DFT results

r2SCAN gives Rb2UTiO6 (Amm2) a D_calc of 6.15 g/cm3 and a cohesive energy (E_coh) of 5.78 eV atom⁻¹. r2SCAN gives SrHgSn (P63mc) a D_calc of 7.69 g/cm3, a cohesive energy (E_coh) of 2.48 eV atom⁻¹ and a total density of states (TDOS) at E_F of 0.08 per eV per atom. r2SCAN+rVV10 predicts that KNaTe (Pnma) has a D_calc of 3.16 g/cm3, an E_hull (compound itself excluded from the hull) of -53 meV per atom and a cohesive energy (E_coh) of 2.73 eV atom⁻¹. Experimentally, PtF4 (Fdd2) has a density of 7.08 g/cm³. r2SCAN predicts that PtF4 (Fdd2) has a D_calc of 7.07 g/cm3, an E_hull (compound itself excluded from the hull) of -134 meV per atom and a cohesive energy (E_coh) of 3.28 eV atom⁻¹.